First-principles data

According to TASK, MoWIr2Co4 (space group #38) (1:1 superlattice) (remark: doubtful) has a magnetization M of 0.47 μB per atom. Experimentally, Mn0.5Cr0.5O2 (alloy, orthorhombically distorted rutile, CaCl2 type, Pnnm) has a saturation moment per atom of 0.107 μB. At the PBEsol+U level, CrMnO4 (space group #63) (remark: not the ground state) shows a magnetization M of 0.83 μB per atom. At the PBEsol+SOC level, HoOH (space group F-43m) shows a magnetization M of 1.29 μB per atom. At the PBEsol+SOC level, UCo2Ni2Sn (space group #115) (2:2 superlattice) shows a magnetization M of 0.01 μB per atom. At the GGA-PBEsol level, Mn4FeCoGe2 (space group #115) (2:2 superlattice) (remark: doubtful) shows a magnetization M of 0.63 μB per atom. According to r²SCAN, Co3Pt (space group #139) has a magnetization M of 1.55 μB per atom. According to AM05, Y2Co3RuSi2Ge2 (space group Pmm2) (1 + 1 superlattice) (remark: doubtful) has a magnetization M of 0.02 μB per atom. At the r²SCAN level, MnTe (space group Fm-3m) (remark: not the ground state) shows a magnetization M of 2.38 μB per atom. According to PBEsol+U, TmPtSb (space group F-43m) (remark: doubtful: the run may have ended in a false, metastable or unconverged electronic or spin state) has a magnetization M of 0.58 μB per atom. At the BLYP level, HfFeIr2Co2AlGa (space group #115) (1:1 superlattice) shows a magnetization M of 0.70 μB per atom. At the HISS level, AlB2-type CrB2 (space group P6/mmm) shows a magnetization M of 0.76 μB per atom. At the DFT-LDA level, CuCrTe2 (space group #166) shows a magnetization M of 0.75 μB per atom. At the r²SCAN level, Mo2Fe3Co2Ni3 (space group #7) (2:2 superlattice) (remark: doubtful: it relaxed to a cell whose proportions differ from the given one's by over 8%) shows a magnetization M of 1.06 μB per atom. At the PBEsol+SOC level, ErPdAsP (space group #129) shows a magnetization M of 0.58 μB per atom. Experimentally, Ni (Fm-3m) has a saturation moment per atom of 0.6 μB (bulk value). At the vdW-DF level, hcp Ni (space group P63/mmc) shows a magnetization M of 0.61 μB per atom. According to HSE06+D3(BJ), HfVSe2S2 (space group #156) (4:4 superlattice) has a magnetization M of 0.17 μB per atom. According to GGA-PBEsol, FeCoNi2 (space group #123) has a magnetization M of 1.39 μB per atom. At the GGA-PBEsol level, CrFeIr6 (space group #123) (1:1 superlattice) shows a magnetization M of 0.47 μB per atom. According to TASK, Rh4Co2Al3Pt3 (space group #65) (1:1 superlattice) has a magnetization M of 0.45 μB per atom. At the AM05 level, MgMnSe2 (space group #123) (1:1 superlattice) (remark: not the ground state) shows a magnetization M of 1.23 μB per atom. At the r²SCAN level, FeCoNi3 (space group #160) shows a magnetization M of 1.34 μB per atom. At the OFR2 level, gadolinium trihydride (GdH3) (space group #194) shows a magnetization M of 1.75 μB per atom. At the WC level, Fe3Co2Ir2Cu (space group #99) (1:1 superlattice) shows a magnetization M of 1.57 μB per atom. According to BLYP, TiAu5 (space group #65) has a magnetization M of 0.15 μB per atom.